According to PBE0, the lutetium-lutetium pair (Lu(Hf)–Lu(Hf)) in baddeleyite-type HfO2 has a binding energy (positive if they attract) (Lu_Hf(-1) + Lu_Hf(-1) → Lu_Hf–Lu_Hf(-2)) of -0.20 eV.
At the r2SCAN+U+rVV10 level, the (001) surface of RbTiBr3 (P-1) (ending in RbBr over 2 Br) shows a moment within spheres of topmost atoms (Ti) of 1.57 μB.
According to r2SCAN+rVV10 with HSE06 band edges, a missing zinc atom (V(Zn)) in MgZnTe2 (#115) (remark: further charges may be stable) has a unpaired electrons (charge +2) of 0.00, a unpaired electrons (charge -1) of 1 and a unpaired electrons (charge -2) of 0.00.
At the r2SCAN meta-GGA level, a (001) slab of ivsite (Na3(HSO4)(SO4)) (O-terminated, with Na (out of NaO), O (out of NaO) and SO beneath, from the bulk band edges) shows an electron affinity of 0.55 eV.
At the HSE06 hybrid DFT level, the oxygen self-interstitial (O(i)) in Mg2Ti3O8 (#186) shows a transition level above valence band (0/-2) of 2.77 eV and a transition level below conduction band (0/-2) of 1.62 eV.
At the r2SCAN meta-GGA level, a neutral missing iron atom (V(Fe)) in FeSn2 (#140) (Fe-rich) shows a unrelaxed formation energy of 0.76 eV and a change of net moment of 2.4 μB.
At the r2SCAN with HSE06 band edges level, oxygen on the phosphorus site (O(P)) in Be2Si2AsP3 (#5) (site 2b at 0 0.23 0.5, in the growth that favours it most) shows a formation energy with Fermi level in mid gap of 3.04 eV.
According to DD-RSH-CAM, molybdenum on the indium site (Mo(In)) in bixbyite In2O3 (#206) (site 24d at 0.28 0 0.25) (remark: further charges may be stable) has a zero phonon line (hole capture at charge +2) of 2.10 eV, a relaxation energy (hole capture at charge +2) of 1.00 eV, a mean phonon energy (hole capture at charge +2) of 74 meV, a lower bound on the Huang Rhys factor (hole capture at charge +2) of 13.5, a classical barrier to nonradiative capture (hole capture at charge +2) of 0.30 eV and an emission peak if radiative (hole capture at charge +2) of 1.09 eV.
At the r2SCAN with HSE06 band edges level, Si vacancy in SrCaSi (Pnma) (in the growth that favours it most) (remark: further charges may be stable) shows a formation energy with Fermi level in mid gap of 0.41 eV.
According to HSE06 hybrid DFT, a (001) slab of Cs2Au2SnS4 (#70) (CsAu-terminated, with 2 S beneath, from the bulk band edges) has an electron affinity of 2.58 eV.
At the r2SCAN+rVV10 with HSE06 band edges level, fluorine on the selenium site (F(Se)) in SiSe2 (#122) (in the growth that favours it most) shows a formation energy with Fermi level in mid gap of 1.65 eV.
At the HSE06 hybrid DFT level, the nitrogen-vacancy pair (N(O)–V(Sn)) in romarchite (SnO) shows a transition level above valence band (-1/-3) of 0.18 eV and a transition level below conduction band (-1/-3) of 0.44 eV.
At the r2SCAN meta-GGA level, a (110) slab of Er-124 (Ba2ErCu4O8) (CuO-terminated, with O beneath) shows an outer atoms move out from slab middle (Cu) of -0.11 Å and an outer atoms move out from slab middle (O) of -0.17 Å.
According to r2SCAN meta-GGA, a neutral missing nitrogen atom (V(N)) in rock-salt ZrN (N-rich) has a formation energy of 3.63 eV.
According to r2SCAN with HSE06 band edges, fluorine on the sulfur site (F(S)) in CaGa2S4 (#70) (site 32h at 0.0 0.34 0.5) has a zero phonon line (hole capture at charge -1) of 2.23 eV and a relaxation energy (hole capture at charge -1) of 1.67 eV.
According to HSE06 hybrid DFT, C on Al's site in α-Al2O3 (R-3c) (remark: shallow levels aren't counted) has a highest stable charge of 3 e.
According to HSE06 hybrid DFT, a (100) slab of BaAgSF (#129) (BaAgSF-terminated, with BaAgSF beneath, from the bulk band edges) has an ionization energy of 4.69 eV.
At the HSE06 hybrid DFT level, a (100) slab of Rb3BiSe3 (#198) (Se-terminated, with Rb beneath, from the bulk band edges) shows an ionization energy of 4.65 eV.
According to r2SCAN+rVV10 with HSE06 band edges, Ti on V's site in VO(PO4) (P4/n) (remark: further charges may be stable) has an emission width at 300 K (electron capture at charge 0) of 0.74 eV.
According to r2SCAN with HSE06 band edges, aluminum on the germanium site (Al(Ge)) in ScGeSbO6 (#102) (remark: further charges may be stable) has a transition level above valence band (0/-1) of 0.70 eV and a transition level below conduction band (0/-1) of 3.09 eV.
According to r2SCAN with HSE06 band edges, nitrogen on the oxygen site (N(O)) in HfZrO4 (#2) (site 2i at 0.43 0.17 0.34) (remark: further charges may be stable) has a transition level above valence band (0/-1) of 2.04 eV and a transition level below conduction band (0/-1) of 3.34 eV.
At the CCSD(T) embedded in RPA+ level, S migration by the interstitial mechanism in ZnSe (zinc-blende, charge 0) (remark: The program warned of embedding_orbital_count_uncertain; this method missed its lab check) shows a migration barrier (in all three dimensions) of 0.34 eV.
According to HSE06 hybrid DFT, YGaS3 (#40) has a calculated layer band gap of 3.04 eV.
According to HSE06 hybrid DFT, the (100) surface of tetragonal YOF (P4/nmm) (ending in YOF over YOF, from the bulk band edges) has an electron affinity of -0.61 eV.